DFT results

Q: What does SevenNet-l3i5 (machine-learned potential) give for rhombohedral Li3VTe3S [R3m]?
A: The Voigt–Reuss–Hill shear modulus is 2.76 GPa, the isotropic Young's modulus in the Voigt–Reuss–Hill (VRH) scheme is 7.68 GPa, the C11 is 13.40 GPa, the C12 is 10.27 GPa, the C13 is 9.27 GPa and the C33 is 22.45 GPa.

Q: What does GGA-PBE give for cubic Cd3Bi2 [Pn-3m] (remark: doubtful)?
A: The mean density of states in a window of roughly ±0.2 eV centred on E_F is 0.367 states/eV per atom.

Q: What does GGA-PBEsol give for cubic Zn3O4 [Fd-3m] ((111) biaxial strain, ε = +2.4%)?
A: The atomic volume is 10.9 Å³/atom.

Task: estimate the GGA-PBEsol result for cubic Be4TeO7 [F-43m] (12 GPa) (remark: without LO-TO splitting).
Answer: highest phonon wavenumber at q = 0 (without LO–TO splitting) 1013 cm⁻¹